Simulation summary

Compound; System; Functional; Remark; Log10 of the uptake rate on H-terminated SiGe over that on SiO2 (400 °C); Log10 of the uptake rate on H-terminated SiGe over that on SiO2 (500 °C); Log10 of the uptake rate on H-terminated SiGe over that on SiO2 (600 °C)
Si0.5Ge0.5(100)-(2×1), with one H on each dimer atom versus amorphous SiO2 with 4.1 OH per nm²; initial uptake of GeH4 with no inhibitor, precursor at 10 Pa; transition-state theory on HSE06-D3(BJ)//r²SCAN+rVV10 (no better than guessing on published processes); "r2SCAN+rVV10 missed its lab check on sticking probabilities; first steps on ideal surfaces, not a film's selectivity; one patch of a glass that a learned potential made; the reference surface relaxed to a lower form; the slab has a lower form; this approach missed its lab check on selectivity"; -1.2; -0.9; -0.6